{"compound": "Au₂Ca₂O₇", "space_group": "Imma", "method": "DFT-HSE06", "calculated energy band gap [eV]": 1.45}
{"compound": "Hf₂In₂N", "space_group": "P6̄m2", "method": "DFT-r2SCAN", "calculated energy band gap [eV]": 0.00}
{"compound": "Sr3Ru8Sb8", "space_group": "P4/mmm", "method": "DFT-r2SCAN", "calculated energy band gap [eV]": 0.00}
{"compound": "ordered Hg₀.₁₂₅Cd₀.₈₇₅Te", "space_group": "F4̄3m", "method": "DFT-HSE06", "calculated energy band gap [eV]": 1.27}
{"compound": "ordered TlIn₁₆Se₇.₅S₁₅.₅", "space_group": "Pm", "method": "DFT-HSE06", "calculated energy band gap [eV]": 1.09}
{"compound": "HgO₃Zr", "space_group": "Pnma", "method": "DD-RSH-CAM with spin-orbit coupling", "calculated energy band gap [eV]": 3.05}
{"compound": "Ca₇Co₄N₁₂Na₅", "space_group": "Pm", "method": "DFT-HSE06", "calculated energy band gap [eV]": 1.32}
{"compound": "MgNSbTh", "space_group": "P4/nmm", "method": "DD-r2SCANH with spin-orbit coupling", "calculated energy band gap [eV]": 1.16}